DFT results

single gas-phase pair of neutral N and Y atoms, lowest-energy state found, zero impact parameter, as a function of c.m. collision energy by scalar-relativistic CCSD(T) (remark: not checked against measurements) -> distance of closest approach (at 1000 eV) 0.4137 Å, distance of closest approach (at 3000 eV) 0.266 Å
single gas-phase pair of neutral S and K atoms, lowest-energy state found, zero impact parameter, as a function of c.m. collision energy by scalar-relativistic MP2 (remark: not checked against measurements) -> distance of closest approach (at 1 eV) 1.911 Å, distance of closest approach (at 3 eV) 1.784 Å, distance of closest approach (at 10 eV) 1.532 Å, distance of closest approach (at 30 eV) 1.236 Å, distance of closest approach (at 100 eV) 0.960 Å, distance of closest approach (at 300 eV) 0.695 Å